Simulation summary

Q: What does r2SCAN meta-GGA give for CoNi2Ir8 (C2/m)?
A: The maximum sphere-projected spin moment is 1.96 μB.

Q: What does r2SCAN meta-GGA give for orthorhombic ScMgZn₂ (Cmcm)?
A: The bare plasma frequency ω_pl is 4.58 eV, the root-mean-square Fermi velocity is 5.46 ×10⁵ m/s, the bulk resistivity × electron mean free path is 13.9 ×10⁻¹⁶ Ω m², the smallest principal plasma frequency is 3.80 eV, the maximum Drude plasma frequency is 5.30 eV and the resistivity × MFP along the best axis is 10.6 ×10⁻¹⁶ Ω m².

Task: estimate the r2SCAN+rVV10 result for triclinic C₁₈H₂₈FeN₁₄O₂Se₂ (P1̄).
Answer: electron band mass 8.90 mₑ

Task: estimate the r2SCAN meta-GGA result for hexagonal Ti₄CuC₂S (P6̄m2).
Answer: mean imaginary part of the interband dielectric function from 800 to 2500 nm 36

Task: estimate the r2SCAN + spin-orbit coupling result for trigonal KTlF₄ (P3₁).
Answer: VB spin splitting 8 meV, valence-band spin-splitting coefficient α 0.06 eV Å and spin splitting of the conduction band 0.00 meV

Task: estimate the r2SCAN meta-GGA result for orthorhombic HfFe₂Al₁₀ (Cmcm).
Answer: n(Hf 5d) per atom summed over filled states 3.2, hafnium 5d band centre (filled states only, Fermi level at zero) -2.49 eV, n(Fe 3d) per atom summed over filled states 7.2, iron 3d band centre (filled states only, Fermi level at zero) -1.69 eV, n(Al 3p) per atom summed over filled states 2.2 and aluminum 3p band centre (filled states only, Fermi level at zero) -4.31 eV

Task: estimate the r2SCAN meta-GGA result for monoclinic U₂Ru₃Si₅ (C2/c).
Answer: U spin moment magnitude (with SOC) 1.92 μB

Q: What does r2SCAN meta-GGA give for YMgPdAu (F-43m)?
A: The Im ε_inter at ħω = 0.5 eV is 71, the Im ε_inter at ħω = 0.75 eV is 49, the Im ε_inter at ħω = 1 eV is 16, the Im ε_inter at ħω = 1.25 eV is 8.2, the Im ε_inter at ħω = 1.5 eV is 5.5 and the Im ε_inter at ħω = 2 eV is 3.3.

Q: What does r2SCAN+rVV10 give for monoclinic MgPu₂Cl₆ (C2/m)?
A: The electron m* (∥ b) is 3.4 mₑ, the electron effective mass at 24° from [101] is 6.6 mₑ and the electron effective mass at 4° from [101̄] is 28 mₑ.

Task: estimate the r2SCAN meta-GGA result for rhombohedral Pd₃PtAl₃Ge (R3).
Answer: mean imaginary part of the interband dielectric function from 800 to 2500 nm 18

Q: What does r2SCAN meta-GGA give for tetragonal USiSe (I4/mmm)?
A: The formation energy is -1.00 eV atom⁻¹.

Q: What does r2SCAN meta-GGA give for SrMgAg4Al2 (R-3m)?
A: The real dielectric function ε_1(633 nm) is -12 and the imaginary dielectric function ε_2(633 nm) is 8.5.

Q: What does r2SCAN+U give for monoclinic Co₃Nb(PO₄)₄ (Pm)?
A: The elastic constant C11 is 112 GPa, the elastic constant C12 is 3.9 GPa, the elastic constant C13 is 41.4 GPa, the elastic constant C22 is 134 GPa, the elastic constant C23 is 6.1 GPa and the elastic constant C33 is 126 GPa.

Task: estimate the r2SCAN meta-GGA result for tetragonal YbCoIn₅ (P4/mmm).
Answer: elastic constant C11 118 GPa, elastic constant C12 28.9 GPa, elastic constant C13 44.3 GPa, elastic constant C33 113 GPa, elastic constant C44 37.9 GPa and elastic constant C66 41.0 GPa

Q: What does r2SCAN meta-GGA give for tetragonal Cu₆TiNbSe₈ (P4̄2m)?
A: The modulus of rigidity (G) is 19.4 GPa, the Young's modulus is 49.0 GPa, the Poisson's ratio ν is 0.26, the mass density is 5.30 g/cm3, the B is 34.5 GPa and the A^U is 0.54.

Task: estimate the r2SCAN+rVV10 result for C13H11AgClN3 (P-1).
Answer: formation energy 0.00 eV atom⁻¹